First-principles data

Cd4MgSeTe4 (#160)
functional: r²SCAN
formation enthalpy: -0.69 eV/atom